Simulation summary

Compound; Space group; System; Theory; Remark; Result
MgSnP2O8; C2/m; -; MS-B86bl; -; electron band mass 0.58 m0
PdPtCoTe6; P312; -; MACE-MPA-0 (machine-learned potential); without LO-TO splitting; highest-frequency Γ mode without LO–TO splitting 213 cm⁻¹
ordered Hf0.5Ti0.5VSeTe3; P1; -; rVV10; -; atomic volume 27.0 A^3/atom
TiNbAlC; P-3m1; P-3m1 order with 17% unlike pairs; r2SCAN meta-GGA; -; E_form -0.74 eV per atom